DFT results

Crystal, Symmetry, Theory, Result
Ag₅Ga₃Sr₂, "P4̄m2, tetragonal", DFT-r2SCAN, elastic constant C11 85.1 GPa; elastic constant C12 36.9 GPa; elastic constant C13 53.6 GPa; elastic constant C33 95.6 GPa; elastic constant C44 22.7 GPa; elastic constant C66 22.4 GPa
Ag₂IrO₄, "C2/m, monoclinic", DFT-r2SCAN, elastic constant C46 -5.7 GPa
rubidium tetrathiomolybdate, "Pnma, orthorhombic", r2SCAN+rVV10, elastic constant C11 35.7 GPa; elastic constant C12 9.9 GPa; elastic constant C13 11.8 GPa; elastic constant C22 39.2 GPa; elastic constant C23 8.7 GPa; elastic constant C33 34.2 GPa
BaIn₄Rh₂Sr, "Amm2, orthorhombic", DFT-r2SCAN, elastic constant C44 25.6 GPa; elastic constant C55 30.0 GPa; elastic constant C66 51.1 GPa
Y4Pd3Sn, Pmm2, DFT-r2SCAN, elastic constant C11 85.6 GPa; elastic constant C12 80.6 GPa; elastic constant C13 63.6 GPa; elastic constant C22 110 GPa; elastic constant C23 70.0 GPa; elastic constant C33 128 GPa
hexagonal Y2O2S, P-3m1, DFT-r2SCAN, elastic constant C11 215 GPa; elastic constant C12 91.6 GPa; elastic constant C13 79.0 GPa; elastic constant C33 211 GPa; elastic constant C44 82.6 GPa; elastic constant C14 5.8 GPa
C₁₂H₁₃CdCl₂N₅, "P1̄, triclinic", r2SCAN+rVV10, elastic constant C45 0.8 GPa; elastic constant C46 -0.9 GPa; elastic constant C56 -1.2 GPa
C12H9Br2NO2S, P-1, r2SCAN+rVV10, elastic constant C44 10.2 GPa; elastic constant C55 4.9 GPa; elastic constant C66 4.2 GPa; elastic constant C14 -2.6 GPa; elastic constant C15 0.6 GPa; elastic constant C16 -2.2 GPa
La4Bi2AsTe, P2/m, r2SCAN+rVV10, elastic constant C46 20.6 GPa
B₆CaW₂, "Immm, orthorhombic", DFT-r2SCAN, elastic constant C44 163 GPa; elastic constant C55 184 GPa; elastic constant C66 212 GPa
Ca₃O₇Ti₂, "Imm2, orthorhombic", DFT-r2SCAN, elastic constant C44 86.3 GPa; elastic constant C55 69.1 GPa; elastic constant C66 89.3 GPa
Ba3Sr, Cmcm, DFT-r2SCAN, elastic constant C11 13.3 GPa; elastic constant C12 7.8 GPa; elastic constant C13 6.8 GPa; elastic constant C22 19.4 GPa; elastic constant C23 0.3 GPa; elastic constant C33 19.9 GPa
Nb3SeS3, P63/m, DFT-r2SCAN, elastic constant C11 121 GPa; elastic constant C12 47.0 GPa; elastic constant C13 65.7 GPa; elastic constant C33 196 GPa; elastic constant C44 66.4 GPa
Al₄NiY, "Cmcm, orthorhombic", DFT-r2SCAN, elastic constant C11 192 GPa; elastic constant C12 44.3 GPa; elastic constant C13 75.3 GPa; elastic constant C22 198 GPa; elastic constant C23 57.9 GPa; elastic constant C33 155 GPa
CoCu₂O₂S₂Sr₂, "I4/mmm, tetragonal", DFT-r2SCAN, elastic constant C11 178 GPa; elastic constant C12 74.6 GPa; elastic constant C13 57.6 GPa; elastic constant C33 107 GPa; elastic constant C44 39.7 GPa; elastic constant C66 57.2 GPa
Sr3CuAg, C2/m, DFT-r2SCAN, elastic constant C44 11.9 GPa; elastic constant C55 10.2 GPa; elastic constant C66 8.5 GPa; elastic constant C15 6.7 GPa; elastic constant C25 -0.5 GPa; elastic constant C35 5.0 GPa